We ran r2SCAN+rVV10 on Bi₂ClCsF₆ (R3̄m) and found that its net magnetic moment is 0.00 μB per atom.
When CrCl2 (P42/mnm) is calculated with r2SCAN+rVV10, the net magnetic moment is 0.00 μB per atom.
When Ge₂LaNaSe₄ (Cm) is calculated with DFT (r2SCAN), the net magnetic moment is 0.00 μB per atom.
We ran hybrid DFT (HSE06) on Cu₂LiNaTe₂ (R3m) and found that its net magnetic moment is 0.00 μB per atom.
When Ag₂AsF₅O (Imm2) is calculated with r2SCAN+rVV10, the net magnetic moment is 0.00 μB per atom.
When C15 Fe₂Ti is calculated with DFT (r2SCAN), the net magnetic moment is 1.13 μB per atom.
We ran r2SCAN+rVV10 on Ga₄Mg₃S₉ (P3̄m1) and found that its net magnetic moment is 0.00 μB per atom.
We ran DFT (r2SCAN) on IrLaP (I4₁md) and found that its net magnetic moment is 0.00 μB per atom.